Simulation summary

formula & symmetry & system & functional & shortest P–Te bond length, q = 0 [Å] & magnitude of the P displacement from its lattice site for defect charge 0 [Å] \\
\hline
BiSbTe$_3$ & P2/m & phosphorus atom occupying a bismuth lattice site (P$_\text{Bi}$), an ordered alloy & hybrid DFT (HSE06) & 2.55 & 0.35 \\